{"compound": "titanium osmium ruthenium silicide (TiOsRuSi)", "space_group": "No. 216", "method": "DFT-LDA", "heat of formation [eV atom⁻¹]": -0.76}
{"compound": "YSeF", "space_group": "No. 194", "method": "r2SCAN+D3(BJ)", "heat of formation [eV atom⁻¹]": -3.21}